Computed values

PBEsol+DMFT run on scheelite-type SrMoO₄, H substitutional on O (H(O)), 12.5% H substitution finished: largest lasting magnetic moment of any d shell in the paramagnetic regime = 0.891 μ_B, largest instantaneous d-shell moment m_inst = 1.694 μ_B
PBEsol+DMFT run on Ti₃AlC (R3̄m, #166) finished: largest lasting magnetic moment of any d shell in the paramagnetic regime = 0.129 μ_B, largest instantaneous d-shell moment m_inst = 1.609 μ_B
PBEsol+DMFT run on Fe₂IrCo₂NiGa₂ (P4̄m2, #115), neutral vacancy on the Ir sublattice (V(Ir)), supercell of 32 atoms finished: largest lasting magnetic moment of any d shell in the paramagnetic regime = 2.482 μ_B, largest instantaneous d-shell moment m_inst = 2.713 μ_B
PBEsol+DMFT run on HfTi₃Zn₈ (P3m1, #156), neutral Hf on the Zn site (Hf(Zn)) (site 1 of 4), supercell of 36 atoms finished: largest lasting magnetic moment of any d shell in the paramagnetic regime = 0.757 μ_B, largest instantaneous d-shell moment m_inst = 1.849 μ_B
PBEsol+DMFT run on MoWB₄ (Cm, #8) finished: largest lasting magnetic moment of any d shell in the paramagnetic regime = 0.073 μ_B, largest instantaneous d-shell moment m_inst = 1.722 μ_B, quasiparticle mass enhancement = 1.041
PBEsol+DMFT run on MgNb2Ir2 (P4/mbm) finished: largest lasting magnetic moment of any d shell in the paramagnetic regime = 0.133 μ_B, largest instantaneous d-shell moment m_inst = 1.741 μ_B
PBEsol+DMFT run on Sc2Fe3Si (P63/mmc), (10-10) surface, 8.5 Å film finished: largest lasting magnetic moment of any d shell in the paramagnetic regime = 2.015 μ_B, largest instantaneous d-shell moment m_inst = 2.373 μ_B
PBEsol+DMFT run on Sr₂MnGe₂O₇ melilite finished: largest lasting magnetic moment of any d shell in the paramagnetic regime = 4.831 μ_B, largest instantaneous d-shell moment m_inst = 4.848 μ_B